Computed values

CuAu-I ordered In$_{0.5}$Ga$_{0.5}$As (P$\bar{4}$m2, No. 115), In monovacancy (V$_\text{In}$), ordered alloy
functional: hybrid DFT (HSE06)
remark: v_In can rearrange into a lower defect; shallow levels aren't counted
highest charge state in which the defect is stable: 0 e
minimum stable defect charge q: -2 e